DFT results

Within DFT (r2SCAN), Co$_{3}$Ga$_{2}$Al(110) (No. 123) (8.0 Å film) is found to have a N(E) within ~0.2 eV of E$_{F}$ of 0.643 states/eV per atom.
ZrTaW$_{2}$C$_{4}$(001) (No. 11) (9.0 Å film) was studied in r²SCAN+SOC, where its N(E) within ~0.2 eV of E$_{F}$ equals 0.395 states/eV per atom.
LaYAu$_{4}$(101) (No. 123) (10.4 Å film) was studied in hybrid DFT (HSE06), where its N(E) within ~0.2 eV of E$_{F}$ equals 0.416 states/eV per atom.
Within hybrid DFT (HSE06), CoAl3 (P-3m1) is found to have a N(E) within ~0.2 eV of E$_{F}$ of 0.323 states/eV per atom, a spin polarisation of the electronic states near the Fermi level of -15.55 % and a largest local spin magnetic moment μ$_{spin}$ of 1.421 Bohr magnetons.
Within DFT (r2SCAN), YHf$_{5}$N$_{6}$(010) (No. 12) (4.8 Å film) is found to have a N(E) within ~0.2 eV of E$_{F}$ of 0.621 states/eV per atom.
Mg$_{2}$La$_{8}$In(110) (No. 12) (10.4 Å film) was studied in hybrid DFT (HSE06), where its N(E) within ~0.2 eV of E$_{F}$ equals 1.030 states/eV per atom.
Within EV93, a (100) film of IrNi$_{3}$B$_{2}$ (about 11 Å thick ({111} on the underlying cubic axes)) is found to have a N(E) within ~0.2 eV of E$_{F}$ of 0.522 states/eV per atom.
Within DFT (PBEsol), the (100) surface of Ti6RuFe (I4/mmm) (6.3 Å film) is found to have a N(E) within ~0.2 eV of E$_{F}$ of 1.125 states/eV per atom.